We ran r2SCAN, quasi-harmonic to first order on tetragonal TiSiAs [#129] and found that its coefficient of linear thermal expansion parallel to c at 300 K from DFT with the r2SCAN functional is 8.5 ×10⁻⁶ K⁻¹.